(110) Rb2AgRhCl6 surface (space group Fm-3m), 10.5-Å-thick slab | MS-B86bl | CBM depth below vacuum: 5.34 eV
(110) HfZr3N4 surface (space group P4/mmm), 11.4-Å-thick slab | mBEEF | calculated band gap Eg: 0.00 eV
In3GaP4 (space group Pm-3m) | PBEsol | average volume per atom: 19.5 A^3/atom
TaW2MoP4 (space group P3m1), W-site Zr (site 1 of 2), 1 out of 8 | r2SCAN | lattice parameter along the a axis: 3.269 Å | c-axis lattice parameter: 12.95 Å | mean distance between the dopant and its 6 nearest neighbours: 2.541 Å | per-atom volume change ΔV/V0: 1.473 %
In4TeS3 (space group Pm), neutral S vacancy (site 2 of 3), 32-atom cell, μi = μi(pure element) | LDA (remark: doubtful: it includes the strain energy of another functional's geometry) | E_f: 2.65 eV
MgZrSn, film with its surfaces parallel to the (001) planes, ca. 8 Å thick, in the ordered crystal's own setting, outermost Sn sites occupied by Pb | HISS | work function φ: 4.30 eV
Tl4InI5, (010) film, about 10 Å thick, with Ag for the outermost In | HISS | CBM depth below vacuum: 2.88 eV
(010) VCr2 surface (space group Cmcm), 6.1-Å-thick slab | r2SCAN | density of electronic states g(E) within roughly 0.2 eV on either side of the Fermi level: 1.012 states/eV per atom
SrCuGaSi2 (space group I-4m2), neutral Cu-on-Si antisite, 25-atom cell | r2SCAN+D4 | density of electronic states g(E) within roughly 0.4 eV on either side of the Fermi level: 0.225 states/eV per atom
(100) Sc5SiTe4 surface (space group I4/m), 18.2-Å-thick slab | r2SCAN+D3(BJ)-ATM | density of electronic states g(E) within roughly 0.2 eV on either side of the Fermi level: 0.522 states/eV per atom
Sr4Zr4O11 (space group P1), Ta substituting for Zr (site 4 of 4), 1 in 8 | BLYP (remark: doubtful) | total magnetization of the cell: 0.315 μ_B | highest spin magnetic moment among all atomic sites: 0.081 μ_B
molybdenum mononitride (space group P63/mmc), Mo-site Pt (site 2 of 2), 1 out of 16 | r2SCAN | lattice parameter along the a axis: 2.868 Å | c-axis lattice parameter: 11.39 Å | mean distance between the dopant and its 6 nearest neighbours: 2.341 Å | per-atom volume change ΔV/V0: 1.499 %
Ga3Al2SbN3As3 (space group P31m) | PET-MAD-S 1.6+D3(BJ) (machine-learned potential) | average volume per atom: 16.9 A^3/atom
(110) Mn2AlSi surface (space group P4/mmm), 4.1-Å-thick slab | PBEsol+DMFT | max. long-lived d moment (PM state): 2.823 μ_B | max. instantaneous d moment: 3.157 μ_B
Co2Pt (space group I4/mmm) | HSE06 | density of electronic states g(E) within roughly 0.2 eV on either side of the Fermi level: 0.360 states/eV per atom | degree of spin polarisation around EF: -39.71 % | highest spin magnetic moment among all atomic sites: 2.127 μ_B
Fe3CoNi, film with its surfaces parallel to the (11-20) planes, ≈7 Å thick, Fe → Mn substitution at the outermost Fe sites | HSE06 (remark: doubtful) | work function φ: 3.66 eV
Ta4VC5 (space group I4/mmm), C-site O (next to 6 Ta), 1 out of 25 | HSE06 (remark: doubtful: the cells may differ in a second way, such as a distortion that only some of them made, so their differences needn't come from the stated change) | density of electronic states g(E) within roughly 0.4 eV on either side of the Fermi level: 0.299 states/eV per atom
CsNa5Bi2 (space group P3m1) | PBEsol | lattice parameter along the a axis: 5.448 Å | c-axis lattice parameter: 11.30 Å | theoretical density: 3.805 g/cm³ | mean NN distance: 3.248 Å | smallest interatomic separation: 3.091 Å
Ba2Rh (space group P-3m1) | PBEsol | density of electronic states g(E) within roughly 0.2 eV on either side of the Fermi level: 0.673 states/eV per atom | mean magnitude of the group velocity on the Fermi surface: 4.487 10⁵ m/s | Hill-averaged shear modulus GH: 4.96 GPa | VRH Young's modulus: 13.10 GPa | stiffness matrix element C11: 30.84 GPa | stiffness matrix element C12: 11.61 GPa
VFeGa (space group I4mm), (110) surface, 18.1 Å film | HSE03 (remark: doubtful: it includes the strain energy of another functional's geometry) | E_surf: 1.91 J/m^2
Ag5Al3 (space group C2/m) | r2SCAN | smallest interatomic separation: 2.740 Å
(110) L21 TiMn2Al surface, 4.2-Å-thick slab | PBEsol+SOC (remark: doubtful) | work function φ: 4.20 eV
YMn2Al2C (space group P4/mmm), neutral Mn vacancy, 24-atom cell, μi = μi(pure element) | SCAN+rVV10 (remark: doubtful: it includes the strain energy of another functional's geometry) | E_f: 1.85 eV
Co3PdNi2 (space group P-6m2) | vdW-DF2 | density of electronic states g(E) within roughly 0.2 eV on either side of the Fermi level: 1.113 states/eV per atom | degree of spin polarisation around EF: -71.79 % | highest spin magnetic moment among all atomic sites: 1.704 μ_B